We ran r2SCAN on GaN (10-10) covered by V2H and found that its interface energy is 0.88 J/m².
We ran r2SCAN on Si (111) covered by C49-TiSi2, with B segregated at the interface and found that its interface energy is 1.35 J/m².
When Si (110) covered by Y3Si5, with Hf segregated at the interface is calculated with r2SCAN, the interface energy is 0.53 J/m².
We ran r2SCAN on ZnO (10-10) covered by LaIr5 and found that its interface energy is -1.37 J/m².
We ran r2SCAN on β-Ga2O3 (010) covered by RuGa and found that its interface energy is 1.42 J/m².
When 4H-SiC (0001) covered by PtSn2 is calculated with r2SCAN, the interface energy is 1.52 J/m².
When In2AsP (110) covered by Ir is calculated with r2SCAN, the interface energy is 0.81 J/m².
When HfSi on Si(111), with segregated Al is calculated with r2SCAN, the interface energy is 0.94 J/m².
When Ti3Au on CdS(10-10) is calculated with r2SCAN, the interface energy is -0.45 J/m².
We ran r2SCAN on AlN (10-10) covered by VNi2 and found that its interface energy is 2.82 J/m².
When C49-TiSi2 on diamond(111) is calculated with r2SCAN, the interface energy is 2.97 J/m².
We ran r2SCAN on Hf3Si2 on Ge(110) and found that its interface energy is 0.99 J/m².